Calculations on wurtzite GaN with Zn on 25% of the cation sites and Hf on 25% of the cation sites (stress-free, one quasi-random Ga24Zn12Hf12N48 cell, single domain) with HSE (remark: not checked against measurements) yield a piezoelectric tensor component e33 of 2.48 C/m2, a piezoelectric tensor component e31 of -0.46 C/m2, a piezoelectric tensor component e15 of -0.23 C/m2 and an effective thin-film piezoelectric coefficient e31,f of -1.90 C/m2.
Calculations on polar orthorhombic (Pca21) ZrO2 with Al on 12.5% of the cation sites and Ta on 12.5% of the cation sites (stress-free, one quasi-random Zr24Al4Ta4O64 cell, single domain, axis 1 the long one and 3 along the polarization as counted from fluorite) with r2SCAN+rVV10 (remark: not checked against measurements) yield a piezoelectric tensor component e33 of -1.84 C/m2, a piezoelectric tensor component e31 of -3.06 C/m2, a piezoelectric tensor component e32 of -2.10 C/m2, a piezoelectric tensor component e15 of -0.50 C/m2 and a piezoelectric tensor component e24 of 0.72 C/m2.
Calculations on wurtzite AlN with 33.3% Y on the cation sublattice ((0001) layer biaxially strained by 0%, one quasi-random Al32Y16N48 structure, one polar domain) with GGA-PBEsol (remark: not checked against measurements) yield a piezoelectric tensor component e33 of 2.23 C/m2, a piezoelectric tensor component e31 of -0.82 C/m2, a piezoelectric tensor component e15 of -0.42 C/m2 and an effective thin-film piezoelectric coefficient e31,f of -2.11 C/m2.
Calculations on ZrO2 in the polar orthorhombic (Pca2₁) phase with anion-site N (3.12%) and compensating vacancies on 1.56% of the O sites (0 GPa, relaxed Zr32O61N2 supercell, single domain, 1-axis on the long axis, 3-axis on the polarization vector as defined from cubic fluorite) with r2SCAN+rVV10 (remark: not checked against measurements) yield a piezoelectric tensor component e33 of -1.26 C/m2, a piezoelectric tensor component e31 of -1.32 C/m2, a piezoelectric tensor component e32 of -1.66 C/m2, a piezoelectric tensor component e15 of -0.18 C/m2 and a piezoelectric tensor component e24 of 0.71 C/m2.
With r2SCAN+rVV10, we obtain for Hf0.5Zr0.5O2 (polar orthorhombic Pca2₁) doped with Zn on 3.12% of the cation sublattice and charge-balanced by vacancies on 1.56% of O sites ((001) thin film under +2% epitaxial strain, equal biaxial, one Zr16Hf15ZnO63 SQS supercell, single-domain, Cartesian 1 along the longest lattice vector of the polar cell, 3 along +P with fluorite as the zero of polarization) (remark: not checked against measurements) a piezoelectric tensor component e33 of -1.95 C/m2, a piezoelectric tensor component e31 of -2.78 C/m2, a piezoelectric tensor component e32 of -1.92 C/m2, a piezoelectric tensor component e15 of -0.49 C/m2 and a piezoelectric tensor component e24 of 0.49 C/m2.
With r²SCAN, we obtain for wurtzite-structure GaN containing 8.33 at.% zinc and 8.33 at.% titanium relative to total cations ((0001) layer biaxially strained by -2%, one quasi-random Ga40Zn4Ti4N48 structure, one polar domain) (remark: not checked against measurements) a piezoelectric tensor component e33 of 0.53 C/m2, a piezoelectric tensor component e31 of -0.59 C/m2, a piezoelectric tensor component e15 of -0.33 C/m2 and an effective thin-film piezoelectric coefficient e31,f of -0.74 C/m2.
Calculations on polar orthorhombic (Pca21) ZrO2 with Ga on 6.25% of the cation sites and F on 3.12% of the anion sites (stress-free, one quasi-random Zr30Ga2O62F2 cell, single domain, axis 1 the long one and 3 along the polarization as counted from fluorite) with r2SCAN+rVV10 (remark: not checked against measurements) yield a piezoelectric tensor component e33 of -1.69 C/m2, a piezoelectric tensor component e31 of -2.09 C/m2, a piezoelectric tensor component e32 of -1.95 C/m2, a piezoelectric tensor component e15 of -0.43 C/m2 and a piezoelectric tensor component e24 of 0.81 C/m2.
With r2SCAN+rVV10, we obtain for polar orthorhombic (Pca21) HfO2 with Sc on 12.5% of the cation sites and F on 6.25% of the anion sites (stress-free, one quasi-random Hf28Sc4O60F4 cell, single domain, axis 1 the long one and 3 along the polarization as counted from fluorite) (remark: not checked against measurements) a piezoelectric tensor component e33 of -1.18 C/m2, a piezoelectric tensor component e31 of -1.44 C/m2, a piezoelectric tensor component e32 of -1.37 C/m2, a piezoelectric tensor component e15 of -0.26 C/m2 and a piezoelectric tensor component e24 of 0.51 C/m2.
Calculations on Hf0.5Zr0.5O2 (polar orthorhombic Pca2₁) doped with Ba on 3.12% of the cation sublattice and charge-balanced by vacancies on 1.56% of O sites ((001) thin film under -1% epitaxial strain, equal biaxial, one Zr16Hf15BaO63 SQS supercell, single-domain, Cartesian 1 along the longest lattice vector of the polar cell, 3 along +P with fluorite as the zero of polarization) with GGA-PBEsol (remark: not checked against measurements) yield a piezoelectric tensor component e33 of -1.17 C/m2, a piezoelectric tensor component e31 of -1.11 C/m2, a piezoelectric tensor component e32 of -1.70 C/m2, a piezoelectric tensor component e15 of -0.14 C/m2 and a piezoelectric tensor component e24 of 0.71 C/m2.
With DFT-LDA, we obtain for wurtzite-structure AlN containing 25 at.% magnesium and 12.5 at.% tantalum relative to total cations ((0001) layer biaxially strained by +2%, one quasi-random Al30Mg12Ta6N48 structure, one polar domain) (remark: not checked against measurements) a piezoelectric tensor component e33 of 3.22 C/m2, a piezoelectric tensor component e31 of -0.57 C/m2, a piezoelectric tensor component e15 of -0.17 C/m2 and an effective thin-film piezoelectric coefficient e31,f of -3.23 C/m2.
With GGA-PBEsol, we obtain for wurtzite Ga0.75Sc0.25N with oxygen substituted on 6.25% of anion sites and a compensating cation-vacancy concentration of 2.08% of cation sites (stress-free, Ga35Sc12N45O3 SQS supercell, one configuration, monodomain) (remark: not checked against measurements) a piezoelectric tensor component e33 of 1.49 C/m2, a piezoelectric tensor component e31 of -0.58 C/m2, a piezoelectric tensor component e15 of -0.27 C/m2 and an effective thin-film piezoelectric coefficient e31,f of -1.28 C/m2.
Calculations on polar orthorhombic (Pca21) ZrO2 with Tm on 12.5% of the cation sites and compensating vacancies on 3.12% of the O sites (stress-free, one quasi-random Zr28Tm4O62 cell, single domain, axis 1 the long one and 3 along the polarization as counted from fluorite) with GGA-PBEsol (remark: not checked against measurements; functionals disagree widely) yield a piezoelectric tensor component e33 of -0.46 C/m2.
With r²SCAN, we obtain for wurtzite GaN with 2.08% of the anions replaced by As (fully relaxed Ga48N47As supercell, single-domain) (remark: not checked against measurements) a piezoelectric tensor component e33 of 0.69 C/m2, a piezoelectric tensor component e31 of -0.38 C/m2, a piezoelectric tensor component e15 of -0.26 C/m2 and an effective thin-film piezoelectric coefficient e31,f of -0.54 C/m2.
With GGA-PBEsol, we obtain for Pca21-phase ZrO2 with Ce on 12.5% of cation sites, the Ce dopants taking adjacent cation planes normal to the polar phase's c axis in succession (0 GPa, relaxed Zr28Ce4O64 supercell, single domain, 1-axis on the long axis, 3-axis on the polarization vector as defined from cubic fluorite) (remark: not checked against measurements) a piezoelectric tensor component e33 of -1.68 C/m2, a piezoelectric tensor component e31 of -1.20 C/m2, a piezoelectric tensor component e32 of -1.92 C/m2, a piezoelectric tensor component e15 of -0.11 C/m2 and a piezoelectric tensor component e24 of 0.75 C/m2.
With r2SCAN+rVV10, we obtain for polar orthorhombic (Pca21) ZrO2 with Ti on 18.8% of the cation sites (stress-free, one quasi-random Zr26Ti6O64 cell, single domain, axis 1 the long one and 3 along the polarization as counted from fluorite) (remark: not checked against measurements; functionals disagree widely) a piezoelectric tensor component e33 of -3.53 C/m2.
With r2SCAN+rVV10, we obtain for wurtzite Al0.67Sc0.33N with 16.7% Ga on the cation sublattice ((0001) layer biaxially strained by -1%, one quasi-random Al24Sc16Ga8N48 structure, one polar domain) (remark: not checked against measurements) a piezoelectric tensor component e33 of 1.97 C/m2, a piezoelectric tensor component e31 of -0.73 C/m2, a piezoelectric tensor component e15 of -0.32 C/m2 and an effective thin-film piezoelectric coefficient e31,f of -1.82 C/m2.
With r2SCAN+rVV10, we obtain for ZrO2 in the polar orthorhombic Pca2_1 structure with Y replacing 12.5% and Ti replacing 6.25% of the cations, charge-balanced by vacancies on 3.12% of the O sites (mechanically free, single Zr26Y4Ti2O62 SQS, monodomain, long axis as 1, polarization as 3, sign of P taken from the fluorite reference) (remark: not checked against measurements; the polar phase is strongly distorted) a piezoelectric tensor component e33 of -0.60 C/m2, a piezoelectric tensor component e31 of -0.46 C/m2, a piezoelectric tensor component e32 of -0.64 C/m2, a piezoelectric tensor component e15 of 0.02 C/m2 and a piezoelectric tensor component e24 of 0.82 C/m2.
Calculations on wurtzite Al0.75Sc0.25N doped with Ti (12.5% of cation sites), charge-compensated by cation vacancies (4.17% of cation sites) (stress-free, Al28Sc12Ti6N48 SQS supercell, one configuration, monodomain) with r2SCAN+rVV10 (remark: not checked against measurements; functionals disagree widely) yield a piezoelectric tensor component e33 of 3.77 C/m2.
With r²SCAN, we obtain for wurtzite-structure GaN containing 4.17 at.% magnesium and 4.17 at.% zirconium relative to total cations (stress-free, Ga44Mg2Zr2N48 SQS supercell, one configuration, monodomain) (remark: not checked against measurements) a piezoelectric tensor component e33 of 0.90 C/m2, a piezoelectric tensor component e31 of -0.43 C/m2, a piezoelectric tensor component e15 of -0.28 C/m2 and an effective thin-film piezoelectric coefficient e31,f of -0.68 C/m2.
Calculations on Pca2₁ Hf0.5Zr0.5O2 ((111) thin film under +1% epitaxial strain, equal biaxial, one Hf16Zr16O64 SQS supercell, single-domain, Cartesian 1 along the longest lattice vector of the polar cell, 3 along +P with fluorite as the zero of polarization) with DFT-LDA (remark: not checked against measurements) yield a piezoelectric tensor component e33 of -1.49 C/m2, a piezoelectric tensor component e31 of -1.45 C/m2, a piezoelectric tensor component e32 of -1.53 C/m2, a piezoelectric tensor component e15 of -0.22 C/m2 and a piezoelectric tensor component e24 of 0.75 C/m2.
Calculations on wurtzite-structure GaN containing 25 at.% zinc and 25 at.% zirconium relative to total cations (stress-free, Ga24Zn12Zr12N48 SQS supercell, one configuration, monodomain) with DFT-LDA (remark: not checked against measurements) yield a piezoelectric tensor component e33 of 3.04 C/m2, a piezoelectric tensor component e31 of -0.60 C/m2, a piezoelectric tensor component e15 of -0.29 C/m2 and an effective thin-film piezoelectric coefficient e31,f of -2.52 C/m2.
With r²SCAN, we obtain for wurtzite GaN with Y on 8.33% of the cation sites ((0001) film at -2% biaxial strain, one quasi-random Ga44Y4N48 cell, single domain) (remark: not checked against measurements) a piezoelectric tensor component e33 of 0.72 C/m2, a piezoelectric tensor component e31 of -0.64 C/m2, a piezoelectric tensor component e15 of -0.43 C/m2 and an effective thin-film piezoelectric coefficient e31,f of -0.87 C/m2.
Calculations on ZrO2 in the polar orthorhombic Pca2_1 structure with Gd replacing 6.25% and Ge replacing 3.12% of the cations, charge-balanced by vacancies on 1.56% of the O sites (mechanically free, single Zr29Gd2GeO63 SQS, monodomain, long axis as 1, polarization as 3, sign of P taken from the fluorite reference) with r²SCAN (remark: not checked against measurements; functionals disagree widely) yield a piezoelectric tensor component e33 of -0.91 C/m2.
Calculations on wurtzite AlN with In on 8.33% of the cation sites and Y on 8.33% of the cation sites (stress-free, one quasi-random Al40In4Y4N48 cell, single domain) with DFT-LDA (remark: not checked against measurements) yield a piezoelectric tensor component e33 of 1.67 C/m2, a piezoelectric tensor component e31 of -0.68 C/m2, a piezoelectric tensor component e15 of -0.41 C/m2 and an effective thin-film piezoelectric coefficient e31,f of -1.30 C/m2.